First-principles data

We ran r²SCAN on zinc on the gold site in orthorhombic Pt3Au (Cmmm, #65) (sublattice concentration 1/8) and found that its ΔE_sub is -1.82 eV. We ran HSE on nitrogen on the phosphorus site in monoclinic ordered InP0.4As0.6 (C2, #5) (sublattice concentration 1/6) (remark: doubtful: it includes the strain energy of another functional's geometry) and found that its ΔE_sub is 1.55 eV. We ran BLYP on barium on the strontium site in cubic SrYIr4 (F-43m, #216) (sublattice concentration 1/4) (remark: doubtful: it includes the strain energy of another functional's geometry) and found that its ΔE_sub is 1.15 eV. We ran PET-MAD-S 1.6 (machine-learned potential) on tin on the phosphorus site (site 1 of 2) in trigonal In6P2As3Sb (P3m1, #156) (sublattice concentration 1/6) and found that its ΔE_sub is 0.69 eV. When antimony on the sulfur site in triclinic K2WO3S (P-1, #2) (sublattice concentration 1/4) is calculated with GGA-PBEsol, the ΔE_sub is 3.41 eV. We ran BEEF-vdW on Zn substituting for Cu (site 1 of 2) in TiCu2 (P63/mmc) (1 in 24) (remark: doubtful: it includes the strain energy of another functional's geometry) and found that its ΔE_sub is -0.28 eV. When gallium on the boron site in monoclinic Ca3IrNi6B2 (C2/m, #12) (sublattice concentration 1/6) is calculated with HSE (remark: doubtful: it includes the strain energy of another functional's geometry), the ΔE_sub is 1.16 eV. When manganese on the titanium site (next to 1 C and 5 O) in triclinic Ti4CO5 (P-1, #2) (sublattice concentration 1/12) is calculated with GGA-PBEsol, the ΔE_sub is 3.71 eV.